{"compound": "GaGeHSr", "space_group": "P3m1", "system": "+1% biaxial strain parallel to (0001)", "method": "DFT-PBEsol", "perpendicular strain ε⊥ along the (0001) normal [%]": -0.669}
{"compound": "AlInSe2", "space_group": "I4/mcm", "method": "DFT-PBEsol", "ΔHf [eV per atom]": -0.20}
{"compound": "GeN2Zn", "space_group": "R-3m", "method": "DFT-PBEsol", "ΔHf [eV per atom]": 0.06}
{"compound": "Cu2TaTi", "space_group": "Pmmm", "method": "DFT (r2SCAN)", "electronic DOS in a window of about ±0.2 eV centered on the Fermi energy [states/eV per atom]": 0.893, "average vF [10⁵ m/s]": 3.978, "VRH shear modulus G [GPa]": 52.71, "Young's modulus E in the Hill approximation [GPa]": 142.8, "direction-averaged Drude plasma frequency [eV]": 5.962, "orientationally averaged ρλ figure of merit [10⁻¹⁶ Ω m²]": 6.968}
{"compound": "AlAs3Ga2", "space_group": "I-4m2", "system": "under uniaxial strain of +1.5% in the [100] direction", "method": "DFT-PBEsol", "remark": "doubtful", "κph ∥ c at 300 K [W/m-K]": 21.23}
{"compound": "CN3Zr4", "space_group": "Pm-3m", "method": "DFT-PBE", "computed band-gap energy [eV]": 0.00}
{"compound": "AlCoHfRh", "space_group": "P4mm", "method": "DFT-PBEsol", "electronic DOS in a window of about ±0.2 eV centered on the Fermi energy [states/eV per atom]": 0.528, "average vF [10⁵ m/s]": 3.616, "VRH shear modulus G [GPa]": 63.05, "Young's modulus E in the Hill approximation [GPa]": 170.3, "elastic stiffness c11 [GPa]": 230.5, "elastic stiffness c12 [GPa]": 178.9}
{"compound": "AlCNbP", "space_group": "P3m1", "method": "DFT-PBEsol", "ρ [g/cm^3]": 4.269, "avg. NN distance rNN [Å]": 2.108, "unit cell dimension a [Å]": 3.693, "unit cell dimension c [Å]": 5.365, "average distance from the P site to its 4 nearest neighbors [Å]": 2.361}
{"compound": "zinc-blende BeS", "system": "under uniaxial strain of +1.5% in the [111] direction", "method": "DFT-PBEsol", "remark": "without LO-TO splitting", "ω_max(Γ) [cm^-1]": 575}
{"compound": "AuCs", "space_group": "Pm-3m", "system": "+0.8% biaxial strain parallel to (110)", "method": "PBEsol on HSE06 bands with spin–orbit coupling", "electron mobility (directional average, 300 K) [cm2/V·s]": 160.3, "electron mobility (strain-plane average, 300 K) [cm2/V·s]": 159.8, "electron mobility μ⊥ (perpendicular to the strained plane, T = 300 K) [cm2/V·s]": 161.2, "μh (300 K, directional average) [cm2/V·s]": 351.3, "μh (strain-plane average, 300 K) [cm2/V·s]": 347.5, "μp normal to the strained plane at 300 K [cm2/V·s]": 358.9}
{"compound": "alpha-GeTe", "space_group": "R3m", "system": "+1.5% biaxial strain in (0001), no Poisson relaxation", "method": "DFT-PBEsol", "E_strain [meV atom⁻¹]": 4.453, "mean in-plane normal stress in the tension-positive convention [GPa]": 1.742}
{"compound": "LiF", "space_group": "Fm-3m", "system": "at 3 GPa", "method": "PET-OMAD-S (machine-learned potential)", "average κL at 300 K [W/m-K]": 18.94, "directionally averaged lattice thermal conductivity at 300 K without isotope scattering [W/m-K]": 19.10, "measured": "LiF (Fm-3m) at ambient pressure: thermal conductivity 0.113 W/(cm K) (single crystal, at 273 or 293 K)"}
{"compound": "C2MoTiW", "space_group": "R3m", "method": "DFT (LDA)", "computed band-gap energy [eV]": 0.00}
{"compound": "CNb2", "space_group": "P-3m1", "system": "at a pressure of 3 GPa", "method": "DFT-PBEsol", "volume [Å3/atom]": 13.6}
{"compound": "Al2GaInP4", "space_group": "I-42m", "method": "DFT-PBEsol", "remark": "without LO-TO splitting", "ω_max(Γ) [cm^-1]": 422}
{"compound": "body-centered tetragonal In", "system": "under uniaxial strain of -2.4% in the [100] direction", "method": "DFT-PBEsol", "remark": "doubtful: the k-mesh, or the interpolation on it, may be too coarse", "avg. NN distance rNN [Å]": 3.283, "mean transverse strain ε_trans [%]": 0.979}